DFT results

compound & case & method & remark & (-1/-2) charge transition level above the VBM of monoclinic ZrO2 [eV] \\
\hline
interstitial-type O defect near the interface of a monoclinic ZrO2(001) layer on non-crystalline SiO2 & amorphous SiO2 layer, 4.1 Å away from interface 1, bonded to 2 silicon atom(s) when the charge is 0 and 2 when it is -2 & TASK & one site in one model; a metastable level in HSE06; includes a wider rearrangement of the stack; the defect moves or rebonds away from this site; not converged with the cell's size; its depth differs with its charge; the same calculation in HSE06 missed its lab check & 1.78 \\